Simulation summary

We ran r2SCAN+rVV10 on wurtzite GaN with In on 33.3% of the cation sites ((0001) film at +1% biaxial strain, one quasi-random Ga32In16N48 cell, uniform polarization reversal through the layered hexagonal structure) and found that its average anion displacement relative to the cations is 1.270 Å and its anion effective charge Z_eff averaged over its displacement is -3.01 e.
We ran r2SCAN + harmonic transition-state theory on normal O site near the interface of an amorphous HfO2 film on amorphous In3GaZn2O8 (3.4 Å into the amorphous HfO2 from interface 1, total charge +1, reaction: among the atoms of O-H, a step that breaks O-H and forms Zn-O and O-H) (remark: one path at one site in one model; a more direct path may be much lower; may include a change elsewhere in the stack; only H's modes are counted; no tunnelling; not checked against measurements) and found that its deuterium kinetic isotope effect (kH/kD) on the forward rate constant at 125 °C is 3.7, its deuterium kinetic isotope effect (kH/kD) on the forward rate constant at 400 °C is 2.3, its H/D KIE for the reverse step at 125 °C is 3.9 and its H/D KIE for the reverse step at 400 °C is 2.5.
When AlCl3(ads) on dehydrated amorphous SiO2, 1.4 free OH per 100 Å², strained Si exposed (coverage 0.69 per nm², reacted: split into AlCl2 (on O) and Cl (on Si), 1 Al-Cl bond opened) is calculated with RPBE-D3//r2SCAN+rVV10 (remark: the same calculation in r2SCAN+rVV10 missed its lab check; one small patch, and a learned potential made the glass; counts from the monomer, though the vapour can be largely dimers; the surface is metastable, as it has a lower form; other products may be lower), the reactive chemisorption energy, gas-phase reference (negative = exothermic) is -2.56 eV.
When dissociative electron attachment to gas-phase OsH3 yielding H⁻ and OsH2 is calculated with r2SCAN-D4//ωB97X-D3(BJ) (remark: not checked against measurements), the thermochemical reaction threshold ΔE(0 K) is 2.36 eV.